SOGGA11 predicts that trigonal Ca₂SrO₃ [P-3m1, #164] has an effective mass of electrons of 0.58 mₑ.
hybrid DFT (HSE06) gives Al2In2NP3 [Cm] a theoretical electronic band gap of 0.7 eV.